Calculated properties

reaction Al(EtCp)(CH3)2* → Al(EtCp)(CH3)* + CH3* on Al/Ir-terminated IrAl(110) / harmonic transition-state theory on r2SCAN+rVV10//rev-vdW-DF2 (remark: the same calculation in rev-vdW-DF2 missed its lab check on barriers; an adsorbate's ring lies on the surface, and has nearly left its metal) / log₁₀ of the forward rate constant k$_f$ (s⁻¹) at 200 °C 10.7 / log₁₀ of the forward rate constant k$_f$ (s⁻¹) at 300 °C 11.1 / log₁₀ of the forward rate constant k$_f$ (s⁻¹) at 400 °C 11.3 / log₁₀(k_−1/s⁻¹), reverse step, per site with θ = 1 for each reacting adsorbate, T = 300 °C 7.4
palladium adatom on gold (111) / transition-state theory on RPBE with r2SCAN+rVV10's prefactor (remark: the same calculation in r2SCAN+rVV10 missed its lab check on barriers; only a scale, as the barrier is under 3 kT) / rate constant k$_{hop}$(250 °C) per path, easiest direction 2.2e+11 s⁻¹ / rate constant k$_{hop}$(400 °C) per path, easiest direction 3.8e+11 s⁻¹
a-In–Ga–Zn–O with cation ratio In:Ga:Zn = 1:3:6, Zn atom (bonded to 4 O; 3.90 Å from the defect) at an O vacancy (charge +2; the missing O was bonded to 1 Ga and 2 Zn; nearest metals Zn at 1.8 Å, Ga at 2.4 Å, Zn at 2.5 Å, Zn at 2.7 Å and Ga at 2.8 Å) / HSE06 on r2SCAN geometries (remark: such values missed their lab check; a learned potential made the glass; includes a lasting rearrangement of the glass; the sign means little, as η is near 1) / C_Q (e²qQ/h) of ⁶⁷Zn -18.9 MHz
water attack on cluster-modeled Sc$_2$O$_3$ (Sc(OH)F(H$_2$O)-OSc(OH)$_2$(H$_2$O)) with Sc-O bond rupture in aqueous solution, hydrolyzed in pure water, 3 more waters included explicitly / ωB97M-V/C-PCM//B3LYP-D4 (remark: this method missed its lab check; the change with temperature is unreliable; the metal has fewer neighbors than in many solids, so may react far more easily than its film; the metal may hold too few waters; ωB97M-V's barriers on metals are below measured ones; forms with a further bridge, which can be much lower, were left out) / log10 of the Eyring rate constant per bond (s⁻¹) in pure water at 80 °C 6.5 / log10 of the Eyring rate constant per bond (s⁻¹) in pure water at 160 °C 7.5
zinc blende ZnTe, Zn-site vacancy (V$_\text{Zn}$), total magnetic moment 0 μB for q = 0 and 1 μB for q = -1 / r²SCAN (remark: the spin is unsure; one vibration describes it poorly; one charge would lose its carrier to a band; from an extrapolated curve; such values missed their lab check) / electron–phonon coupling strength (Huang–Rhys factor) in charge state 0, from the geometry of charge state -1 44
polar orthorhombic HfO$_2$(001) thin film (space group Pca2_1) with cobalt-terminated CoSi$_2$(001) top and bottom electrodes shorted together, 8 cation planes thick, fluorite-type CoSi2 strained to fit the film, abrupt single-domain model, polarization counted from cubic fluorite, polarized from bottom to top, with one O moved from the film's outermost layer into the electrode at the bottom interface, one per 52 Å², neutral cell, planes counted from the interface that the polarization points away from / r2SCAN+rVV10 (remark: not checked against measurements; the electrode is strained by up to 5.6%) / layer-resolved out-of-plane cation–anion polar shift (cation layer 2) 0.40 angstrom / layer-resolved out-of-plane cation–anion polar shift (cation layer 3) 0.37 angstrom / layer-resolved out-of-plane cation–anion polar shift (cation layer 4) 0.37 angstrom / layer-resolved out-of-plane cation–anion polar shift (cation layer 5) 0.37 angstrom / layer-resolved out-of-plane cation–anion polar shift (cation layer 6) 0.38 angstrom / layer-resolved out-of-plane cation–anion polar shift (cation layer 7) 0.40 angstrom
gas-phase abstraction Ta((CH3)3CN)(N(CH3)2)3 + OH → Ta(CH3C(CH2)(CH3)N)(N(CH3)2)3 + H2O / ωB97X-D3(BJ) / Hirshfeld charge of Ta in the first product 0.67 e / O–H internuclear separation for the new bond in the second-listed product 0.96 angstrom / Mayer bond order between the newly bonded O and H atoms in the second product 1.00 / partial atomic charge of oxygen in the second product (Hirshfeld method) -0.33 e
HfZrO4 (space group Pc), Y on Zr's site next to a vacancy of O, polar orthorhombic phase, Hf and Zr in alternate (001) planes, charge 0, spin 1/2, on the O site with 1 Hf and 2 Zr at a mean 2.11 Å, about C1 symmetry, nucleus: Hf with 7 O at 2.04 to 2.27 Å, 3.52 Å from the atom with the most spin / HSE (remark: the isotropic part lacks core polarization) / Hf-177 isotropic HFCC 18.8 MHz / ¹⁷⁷Hf anisotropic hyperfine parameter b (A∥ = a + 2b) 0.60 MHz